{"compound": "AlF2(H2O)-NHAl(OH)2(H2O) cluster model of AlN at the first transition state of aluminum–nitrogen bond scission by HF2⁻ in water", "system": "3 further explicit waters, etchant at 1 mol/L, a path on which the metal first binds the new group; at this point: Al-F forms", "method": "ωB97M-V/SMD//B3LYP-D4", "Al-N WBO (bond to leaving group)": 0.49, "q_IAO(central Al) [e]": 1.56, "leaving N atom charge (IAO) [e]": -1.04, "Wiberg index for the partially formed Al-F bond": 0.12}